DFT results

At the LAK on r2SCAN geometries level, an O atom (bonded to 2 In and 1 Ga; 3.11 Å from the defect) at an O vacancy (charge +2; the missing O was bonded to 1 In, 1 Ga and 2 Zn; nearest metals In at 2.3 Å, Zn at 2.4 Å, Zn at 2.5 Å, Ga at 2.8 Å and Zn at 3.4 Å) in low-density a-InGaZnO$_4$ (ρ = 5.24 g/cm³) (remark: such values missed their lab check; a learned potential made the glass) shows a ¹⁷O NMR quadrupolar coupling parameter C_Q of 5.64 MHz.
According to r2SCAN + Boltzmann transport, clean, flat Al-terminated P6322-Al$_5$W(10$\bar{1}$0) surface (primitive surface mesh) (remark: this method missed its lab check on pure metals) has a diffusivity of surface scattering, 1 - p (0 if perfectly specular) of 0.414, a thickness-normalized surface resistivity contribution, Δρ·t per surface, thick film, current-direction average of 21.69 μΩ cm nm, a resistivity size-effect coefficient per surface, Δρ × t, thick-film limit, transport along [1$\bar{2}$10] of 11.03 μΩ cm nm, a resistivity size-effect coefficient per surface, Δρ × t, thick-film limit, transport along [0001] of 32.57 μΩ cm nm, a 1 - p, unrelaxed (0 for a specular surface) of 0.426 and an excess resistivity × film thickness per surface, thick-film limit, assuming completely diffuse surface scattering of 52.37 μΩ cm nm.